r²SCAN predicts that the infinite-layer NdNiO2 (201) surface has an E_surf of 1.28 J/m².
AMSET without the carriers' screening of phonons (r²SCAN's bands fitted to HSE06's, with spin-orbit coupling) predicts that ScSbS3 (space group P21/m) has a relative contribution of polar optical phonons to hole scattering in the pure crystal at 900 K of 96 %, an AMSET p-type PF_best/PF_worst at 900 K and the optimal doping for the best axis of 141.7, a maximum p-type power factor along the best axis at 900 K from AMSET of 9.9 μW/(cm K²), an electrical conductivity σ computed with AMSET for 10¹⁹ cm⁻³ hole doping at 900 K of 8 S/cm and an AMSET carrier mobility at a p-type doping level of 10¹⁹ cm⁻³ and T = 900 K of 5 cm² V⁻¹ s⁻¹.
r²SCAN+rVV10 predicts that the HoAu3Ga7 (11-23) surface (space group R-3c) has an E_surf of 1.21 J/m².
r²SCAN predicts that MgTi3N (space group Pm-3m) has a shear elastic modulus of 86 GPa and a Young's modulus of 216 GPa.